First-principles data

| formula | case | method | remark | ¹⁷O quadrupole coupling C_Q (eQV_zz/h) [MHz] | quadrupolar asymmetry parameter ηQ |
|---|---|---|---|---|---|
| amorphous In-Ga-Zn oxide (In:Ga:Zn = 3:2:1) | O atom (of a hydroxyl; neighbours Zn at 2.01 Å (which has 5 O), Zn at 2.09 Å (6 O), Zn at 2.40 Å (6 O); H at 0.965 Å; 0.97 Å from the defect) at interstitial H (charge -1; as a hydroxyl; nearest metals Zn at 2.4 Å, Zn at 2.6 Å, Ga at 2.7 Å, In at 2.7 Å and In at 3.0 Å) | LAK on r2SCAN geometries | such values missed their lab check; a learned potential made the glass; metals trap two of the electrons, and in HSE06 such forms are almost never as stable as charge +1; includes a lasting rearrangement of the glass | -6.77 | 0.23 |